[HSE06] TiZrMgO5 (space group Cm, monoclinic), neutral titanium monovacancy (site 2 of 2), 48-atom supercell: calculated width of the largest electronic gap close to E_F = 2.443 eV, calculated energy gap between occupied and unoccupied states = 2.443 eV, net magnetic moment of the simulation cell (spin only) = 2 μB, max. atomic spin moment m_s = 0.626 μB
[PBEsol] Co14FeGe (space group P4/mmm, tetragonal), neutral interstitial oxygen, 32-atom supercell: max. displacement of host atoms = 0.316 Å
[r2SCAN] GSO (Gd2SiO5), silicon-site phosphorus, 1 in every 4 substituted: calculated width of the largest electronic gap close to E_F = 4.938 eV, calculated energy gap between occupied and unoccupied states = 0.000 eV; vs experimental value: undoped Gd2SiO5 (monoclinic, P21/c): band gap 5.95 eV (single crystal)
[CAM-B3LYP] vacancy-ordered double perovskite PtRb2Cl6, rubidium-site cesium, 1 in every 8 substituted: calculated width of the largest electronic gap close to E_F = 6.430 eV, calculated energy gap between occupied and unoccupied states = 6.430 eV